formula & symmetry & case & functional & result \\
\hline
cooperite (PtS) & - & -1.5% biaxial strain parallel to (001) & PBE & strain-induced change in total energy 4.308 meV atom⁻¹; average in-plane stress (tensile positive) -2.321 GPa \\
anti-CdI2-type Ta$_2$C & - & -1.2% biaxial strain parallel to (0001) & PET-MAD-S 1.6 (machine-learned potential) & strain-induced change in total energy 5.740 meV atom⁻¹; average in-plane stress (tensile positive) -5.506 GPa \\
B3 ZnO & - & +1.5% biaxial strain parallel to (001) & r2SCAN+rVV10 & strain-induced change in total energy 1.611 meV atom⁻¹; average in-plane stress (tensile positive) 1.369 GPa \\
BN & No. 187 & -3% biaxial strain parallel to (0001) & GFN1-xTB (tight binding) & strain-induced change in total energy 61.30 meV atom⁻¹; average in-plane stress (tensile positive) -38.01 GPa \\
Be & P63/mmc & +1.2% uniaxial strain along [0001] & MACE-MPA-0 (machine-learned potential) & strain-induced change in total energy 1.045 meV atom⁻¹; uniaxial stress (tension positive) 3.512 GPa \\
rock-salt MgS & No. 225 & +3% [001] uniaxial strain & SevenNet-0 (machine-learned potential) & strain-induced change in total energy 2.924 meV atom⁻¹; uniaxial stress (tension positive) 1.672 GPa \\
gallium aluminum nitride GaAlN$_2$ & No. 123 & +1.2% biaxial strain parallel to (001) & PET-OMat-S (machine-learned potential) & strain-induced change in total energy 2.779 meV atom⁻¹; average in-plane stress (tensile positive) 3.991 GPa \\
hexagonal diamond Si & No. 194 & +1% biaxial strain parallel to (0001) & PBE & strain-induced change in total energy 2.744 meV atom⁻¹; average in-plane stress (tensile positive) 2.118 GPa \\
MgGeN2 & R3m & -0.75% biaxial strain in the (0001) plane & PBE & strain-induced change in total energy 1.437 meV atom⁻¹; average in-plane stress (tensile positive) -2.401 GPa \\
Ge$_3$Si & No. 115 & -3% biaxial strain parallel to (001) & r2SCAN & strain-induced change in total energy 20.08 meV atom⁻¹; average in-plane stress (tensile positive) -5.088 GPa \\
cubic CdSe & No. 216 & +2.4% biaxial strain parallel to (001) & Stillinger-Weber (force field) & strain-induced change in total energy 8.873 meV atom⁻¹; average in-plane stress (tensile positive) 2.079 GPa \\
AuGa$_2$ intermetallic & No. 225 & -1.2% [001] uniaxial strain & CHGNet 0.3.0 (machine-learned potential) & strain-induced change in total energy 0.070 meV atom⁻¹; uniaxial stress (tension positive) -0.084 GPa \\
rock-salt HfN & - & +1% biaxial strain parallel to (001) & SevenNet-0 (machine-learned potential) & strain-induced change in total energy 3.653 meV atom⁻¹; average in-plane stress (tensile positive) 4.896 GPa \\
SnSi3 & P-4m2 & +1.5% biaxial strain in the (001) plane & r2SCAN & strain-induced change in total energy 4.595 meV atom⁻¹; average in-plane stress (tensile positive) 2.050 GPa \\
AlBAs2 & R3m & +1.6% biaxial strain in the (0001) plane & MACE-MPA-0 (machine-learned potential) & strain-induced change in total energy 4.063 meV atom⁻¹; average in-plane stress (tensile positive) 2.106 GPa \\
Au & - & +3% biaxial strain parallel to (110) & EAM (force field) & strain-induced change in total energy 16.07 meV atom⁻¹; average in-plane stress (tensile positive) 5.032 GPa \\
scandium aluminum nitride ScAlN$_2$ & No. 166 & -0.8% biaxial strain parallel to (0001) & AM05 & strain-induced change in total energy 2.415 meV atom⁻¹; average in-plane stress (tensile positive) -4.665 GPa \\
TiSi$_2$C$_3$ & No. 156 & (0001)-plane biaxial strain: +1.5%, cell clamped out of plane & PET-OMat-S (machine-learned potential) & strain-induced change in total energy 7.210 meV atom⁻¹; average in-plane stress (tensile positive) 6.510 GPa \\
zinc-blende CdS & - & +4.5% biaxial strain parallel to (001) & PET-OMAD-S (machine-learned potential) & strain-induced change in total energy 13.48 meV atom⁻¹; average in-plane stress (tensile positive) 1.958 GPa \\
Sn$_2$GeSi & No. 115 & uniaxial ε_[001] = +3%, ε$_⊥$ = 0 & PBEsol & strain-induced change in total energy 6.682 meV atom⁻¹ \\
antifluorite Na$_2$Se & - & +2% biaxial strain parallel to (001) & r2SCAN+D3(BJ) & strain-induced change in total energy 3.099 meV atom⁻¹; average in-plane stress (tensile positive) 1.074 GPa \\
zinc-blende AlP & - & -1% [111] uniaxial strain & GFN1-xTB (tight binding) & strain-induced change in total energy 0.769 meV atom⁻¹; uniaxial stress (tension positive) -1.181 GPa \\
zinc-blende ZnS & F-43m & -3% biaxial strain in the (001) plane & Stillinger-Weber (force field) & strain-induced change in total energy 13.07 meV atom⁻¹; average in-plane stress (tensile positive) -4.120 GPa \\
zinc-blende GaAs & F-43m & -3% biaxial strain in the (111) plane & bond-order (force field) & strain-induced change in total energy 20.72 meV atom⁻¹; average in-plane stress (tensile positive) -5.025 GPa \\